With HSE, we obtain for monoclinic V3Si2O8 (P2_1/c, monoclinic) a ΔE_f of -2.77 eV per atom.
With r²SCAN, we obtain for WB2 (R-3m) a ΔE_f of -0.34 eV per atom.
With r²SCAN, we obtain for Ni2Fe3Te4 (C2/m) a ΔE_f of -0.08 eV per atom.
With HSE, we obtain for BN (R3m) a ΔE_f of -1.28 eV per atom. Experiment gives BN (hexagonal (h-BN), P63/mmc) a formation enthalpy of -251 kJ/mol (298 K).
Calculations on monoclinic Cu2Ge3O8 (C2/m, monoclinic) with r2SCAN+U+rVV10 yield a ΔE_f of -1.53 eV per atom.
With r²SCAN, we obtain for hexagonal Sc5AgPb3 (P6_3/mcm, hexagonal) a ΔE_f of -0.53 eV per atom.
Calculations on AgMg31Ti7NbN32 (P1) with r2SCANh yield a ΔE_f of -1.13 eV per atom.
Calculations on orthorhombic SnNb5S12 (Pmma, orthorhombic) with r2SCAN+rVV10 yield a ΔE_f of -1.02 eV per atom.
Calculations on tetragonal Ni9Si2As (P4/mmm, tetragonal) with r²SCAN yield a ΔE_f of -0.33 eV per atom.
Calculations on tetragonal K2Zn13Te14 (P-4m2, tetragonal) with r²SCAN yield a ΔE_f of -0.62 eV per atom.
With r²SCAN, we obtain for HgW2SeS3 (P2/m) a ΔE_f of -0.70 eV per atom.
With r²SCAN, we obtain for beta-lithium aluminate a ΔE_f of -2.98 eV per atom. When LiAlO2 (γ, P41212) is measured, the formation enthalpy is -1188.7 kJ/mol (298.15 K, solution calorimetry).
With r²SCAN, we obtain for Cu3CrS4 (P-43m) a ΔE_f of -0.51 eV per atom.
With r²SCAN, we obtain for tetragonal Co2Pt5Cu (I4/mmm, tetragonal) a ΔE_f of -0.14 eV per atom.
With r²SCAN, we obtain for tetragonal Y10HfN12 (I4mm, tetragonal) a ΔE_f of -1.83 eV per atom.
Calculations on triclinic YSc2Ge6SbTe12 (P-1, triclinic) with r²SCAN yield a ΔE_f of -0.51 eV per atom.